Formula & Symmetry & Functional & Mean spins with what they induce (Ta) [μB] \\
\hline
3R-TaS2 & R3m & r2SCAN meta-GGA & 1.08 \\